Computed values

| crystal | space group | functional | result |
|---|---|---|---|
| AgCuSe$_{2}$ | C2/m | r2SCAN meta-GGA | plasma energy ħω_p 2.85 eV; √⟨v_F²⟩ 5.29 ×10⁵ m/s; ρ$_{0}$ × λ 34.7 ×10⁻¹⁶ Ω m²; minimum unscreened plasma frequency 1.48 eV; maximum Drude plasma frequency 3.40 eV; resistivity–mean free path product along the best axis 25.7 ×10⁻¹⁶ Ω m² |
| lanthanum borate (LaBO$_{3}$) | Pnma | r2SCAN meta-GGA | m$_{h}$* along b 1.0 m0; c-axis hole effective mass 3.0 m0; m$_{h}$* (∥ a) 29 m0 |
| La$_{2}$Cu$_{3}$ZnGa$_{4}$ | P$\bar{4}$m2 | r2SCAN meta-GGA | density of electronic states at ε$_{F}$ 0.49 per eV per atom |
| TaNbPd | I4mm | r2SCAN meta-GGA | L* value 82; a* 1; b* value 3; C* value in CIELAB color space 3 |
| Sb$_{2}$O$_{2}$(CO$_{3}$) | Cm | r2SCAN + spin-orbit coupling | valence-band spin-splitting energy 18 meV; conduction-band spin splitting 26 meV; conduction-band spin-splitting constant α 0.31 eV Å |
| ScRhGa | P$\bar{6}$2m | r2SCAN meta-GGA | unscreened Drude plasma energy 3.31 eV; minimum unscreened plasma energy over polarizations 2.87 eV; energy of the lowest plasmon mode 14.49 eV; solar-weighted absorptance of an optically thick sample 40 %; daylight transmission at 10 nm thickness 27 %; bandwidth of hyperbolic dispersion 0.00 eV |
| Sr2ZnBiN | P4/mmm | r2SCAN meta-GGA | avg. Im ε$_{inter}$ for λ from 800 to 2500 nm 13 |
| Ni$_{6}$SnGe | P$\bar{6}$m2 | r2SCAN meta-GGA | bandwidth of hyperbolic dispersion 0.00 eV; avg. Im ε$_{inter}$ for λ from 800 to 2500 nm 43 |
| NiCoS4 | P21/c | r2SCAN meta-GGA | magnitude of the Co quadrupole coupling constant 23.4 MHz; highest nuclear quadrupole resonance frequency of cobalt 4.71 MHz |
| C$_{5}$H$_{6}$N$_{2}$NiO$_{6}$ | P$\bar{1}$ | r2SCAN+U+rVV10 | rate of change of the band gap with pressure -68.4 meV/GPa; theoretical band-gap deformation potential dE_g/d ln V 1.70 eV; theoretical dE_g^dir/d ln V 1.60 eV; normalized volume derivative of the magnetic moment, (V/M)(dM/dV) -0.02; K 24.8 GPa |
| Cu$_{5}$ZnP | P4/mmm | r2SCAN meta-GGA | EFG V$_{zz}$ (Zn) -1.76 ×10²¹ V/m²; quadrupole asymmetry parameter for zinc 0.00; magnitude of the Zn quadrupole coupling constant 5.18 MHz; highest nuclear quadrupole resonance frequency of zinc 1.55 MHz; EFG V$_{zz}$ (P) 5.58 ×10²¹ V/m²; quadrupole asymmetry parameter for phosphorus 0.00 |
| TlYSiS$_{4}$ | P2$_{1}$2$_{1}$2$_{1}$ | r2SCAN+rVV10 | formation energy from the elements -1.4 eV/atom |